CrRb2Cl5 (P4/mmm, #123) was studied in DFT-HSE06, where its sizes of the largest moments within atomic spheres (Cr) equals 2.75 μB.
Y2TmK3S6 (C2/m, #12) was studied in DFT-HSE06 (remark: 4f levels left out), where its calculated least direct gap equals 3.72 eV.